DFT results

GGA-PBEsol gives the neutral Zn vacancy (site 5 of 5) in MgZn5S4Se2 (No. 156) (cell size N_atoms = 36) (remark: doubtful: the moment doesn't fit the electron count, so bands are partly filled on this k-mesh) a net spin magnetization integrated over the cell of 0.672 μB and a largest on-site spin moment of 0.108 μB.
r²SCAN predicts that the (101) surface of AuAl (P4/nmm) (8.8 Å film) has a ⟨dNN⟩ of 2.579 Å, a distance between the top and bottom atomic planes of the slab of 7.856 Å and a minimum nearest-neighbour distance of 2.542 Å.
r2SCAN+rVV10 gives a (001)-oriented Y6Rh5Ga surface (No. 71) (thickness t = 14.5 Å) a surface energy of 1.50 J m-2.
PBEsol+D3(BJ) predicts that a (010)-oriented ordered In0.5Al0.5P0.5Sb0.5 surface (No. 9) (thickness t = 8.5 Å) has an ionization potential of 4.97 eV.